Calculated properties

| Formula | System | Method | Remark | Result |
|---|---|---|---|---|
| amorphous In-Ga-Zn oxide (In:Ga:Zn = 5:1:3) | O atom (neighbours In at 2.16 Å (which has 4 O), In at 2.17 Å (5 O), In at 2.23 Å (6 O), In at 2.23 Å (6 O); 3.74 Å from the defect) at an O vacancy (charge +1; the missing O was bonded to 4 In; nearest metals In at 2.0 Å, In at 2.3 Å, In at 2.4 Å, In at 2.6 Å and In at 3.7 Å) | r²SCAN | a learned potential made the glass; it may ionize in a larger cell; this form is never the stable one in HSE06 | local s spin magnetization inside the PAW sphere 0.004 electrons; np↑ − np↓ within the atomic PAW sphere 0.042 electrons |
| lanthanum-doped tetragonal HfO2 (space group P42/nmc) with La on 6.25% of its cation sites and compensating vacancies on 1.56% of its O sites | cell and ions relaxed to zero stress, single Hf30La2O63 SQS cell | HSE06 on r2SCAN+rVV10 geometries | the same calculation in r2SCAN+rVV10 missed its lab check; the tetragonal cell is distorted, and is tetragonal only on average | E − E_Pca2_1 27.6 meV per formula unit |
| 4H-SiC | interstitial C complexed with an O interstitial (C_i–O_i), 4H polytype, charge -1, spin 1/2, about Cs symmetry, nucleus: C with 4 Si at 1.84 to 1.91 Å, 2.74 Å from the atom with the most spin, mean of 2 alike | r2SCAN on HSE06 geometries | in a test radical the isotropic part was over 25% off the all-electron value | isotropic HFCC for ¹³C 31.8 MHz; anisotropic ¹³C HFC A_aniso (A∥ = A_iso + 2A_aniso) 2.81 MHz |
| CH3C(O)CH2O adsorbed on Cu(111) | - | rev-vdW-DF2 | - | net Bader charge of the adsorbate -0.59 e; ΔΦ upon adsorption (1 adsorbate per 0.9 nm²) -1.51 eV; wavenumber of the stiffest harmonic adsorbate mode 3050 cm-1 |
| clean Ge(001)-2x1 with its in-plane lattice constant changed by −1.5% | reaction SiH2Cl2(g) → SiHCl2* + H* (dissociative adsorption) at the two atoms of one dimer (bare Ge and bare Ge), surface cell area 2.48 nm² | RPBE//r2SCAN+rVV10 | not checked against measurements | adsorption energy before reaction (negative if bound) 0.24 eV; reaction energy with the separated reactants as the zero of energy, to the product -0.79 eV |
| low quartz (SiO2) | Si-site B (BSi), charge +1, spin 1, about C2 symmetry, nucleus: O with 1 B at 1.47 Å and 1 Si at 1.69 Å, with the most spin, mean of 2 alike | HSE06 | a lower, rearranged state exists; HSE06, which gave the structure, may spread the hole too far | Np↑ − Np↓ in the atom's PAW sphere 0.483 electrons |
| one Cr atom on free-standing graphene with a single C vacancy, at 2% biaxial tension | - | RPBE on r2SCAN+rVV10 geometries | not checked against measurements | barrier to cross the sheet from its landing position 2.91 eV |
| Si-I | substitutional B impurity complexed with a C interstitial (B_Si–C_i), charge 0, spin 1/2, about C2v symmetry, nucleus: Si with 4 Si at 2.35 to 2.36 Å, 5.41 Å from the atom with the most spin, mean of 4 alike | r2SCAN on HSE06 geometries | the isotropic part lacks core polarization | ²⁹Si Fermi contact term -12.2 MHz; A_dip(²⁹Si) (A∥ = A_iso + 2A_dip) -1.03 MHz |
| gaseous RhCp(CO)2 | name: dicarbonyl(cyclopentadienyl)rhodium | ωB97X-D3(BJ) | - | length of the shortest bond between central Rh and ligand C 1.865 Å; longest Rh(center)–C(ligand) distance 2.294 Å; angle subtended at Rh by two C atoms 91 deg; C–Rh–Cp bond angle 135 deg |
| amorphous In-Zn oxide (In:Zn = 1:1) | mean spectrum of 8 random O atoms, defect-free, quenched sample 2, 1 eV broadening, energy scale calibrated to ZnO's measured peak | LAK with a full core hole on r2SCAN geometries | not checked against measurements; a learned potential made the glass | O K-edge XAS peak cross-section (1st of 2 peaks) 0.85 Mb; oxygen K-edge photoabsorption cross section at peak 2 of 2 0.75 Mb |
| MoN(CO)* fragmentation step giving MoN* + CO* on an Mo(110) slab | - | RPBE//rev-vdW-DF2 | the saddle is mainly another motion than the bond's breaking | Ea from the adsorbed reactant 0.62 eV |
| InGaZnO4 (amorphous, low density, 5.53 g/cm³) | O atom (bonded to 2 In, 1 Ga and 1 Zn; 3.68 Å from the defect) at interstitial H (charge +1; as a hydroxyl; nearest metals Zn at 2.3 Å, Ga at 2.5 Å, In at 2.6 Å, Zn at 2.8 Å and In at 2.9 Å) | LAK on r2SCAN geometries | such values missed their lab check; a learned potential made the glass | ¹⁷O quadrupole coupling C_Q (eQV_zz/h) -3.06 MHz |